| crystal | space group | method | remark | result |
|---|---|---|---|---|
| orthorhombic GeTe2 | Fdd2 | r2SCAN+rVV10 | - | mean energy of the filled tellurium 5p states measured from the valence band edge -2.06 eV |
| Sr2Ag15Zn2 | R-3m | DFT-r2SCAN | - | volume per atom 19.9 Å³/atom |
| Ba2AuZnGe2 | P-6m2 | DFT-r2SCAN | - | bulk modulus K 49 GPa |
| orthorhombic Sc2Pd2Zn | Immm | DFT-r2SCAN | metallic, and in good metals electrons carry most of the heat | electronic thermal conductivity LσT at room temperature (Wiedemann–Franz) 27 W/mK; B/G ratio 3.24; compressional wave velocity 4.87 km/s; sound velocity vT (shear mode) 2.28 km/s; average speed of sound 2.56 km/s; Debye characteristic temperature 291 K; minimal lattice thermal conductivity (k_min) 0.76 W/mK |
| monoclinic CsBiMgSe3 | P21/m | r2SCAN+rVV10 shifted to the HSE06 gap | - | computed offset of the absorption onset above the band gap 0.30 eV; direct-transition absorption onset at α = 10 × 10⁴ cm⁻¹ 2.87 eV; α_dir(589 nm) 0.00 per μm; ideal solar cell efficiency η (thickness L = 0.5 μm, direct absorption) 10.0 % |
| tetragonal Ba2MgGa3Sn4 | P-4m2 | DFT-r2SCAN | - | ρλ product along the least favorable axis 171 ×10⁻¹⁶ Ω m² |
| monoclinic CsKNpS3 | C2/c | r2SCAN+rVV10 shifted to the HSE06 gap | - | long-wavelength limit of the optical refractive index n∞ 2.05; ε_inf 4.19; RI at 589 nm 2.26; long-wavelength birefringence 0.281; birefringence value (Δn) at λ = 589 nm 0.593; direct-transition absorption onset at α = 1 × 10⁴ cm⁻¹ 2.36 eV |
| tetragonal MgFe2Rh4Al | P4/mmm | DFT-r2SCAN | - | unscreened Drude plasma frequency ħω_p 4.02 eV; solar absorptivity of the opaque material 43 %; fraction of daylight transmitted by a 10-nm-thick film 15 %; absorptive part ε2 of the interband dielectric function averaged from 800 to 2500 nm 20 |